## gaseous AsMe2(OiPr), name: isopropoxydimethylarsine
ωB97M-V//ωB97X-D3(BJ) results
change in the cation's energy on relaxing from the neutral's geometry: -0.73 eV

## gaseous WCl5(OtBu), name: (tert-butoxo)pentachlorotungsten
ωB97M-V//ωB97X-D3(BJ) results
remark: the ion is at best metastable
change in the cation's energy on relaxing from the neutral's geometry: -1.03 eV